r²SCAN run on Ga5AlAgSr (P4mm) (remark: doubtful: the cell and its end members may not have kept one structure) finished: formation energy referenced to the P4/mmm phases of SrAgAl6 and SrAgGa6 = 13.76 meV atom⁻¹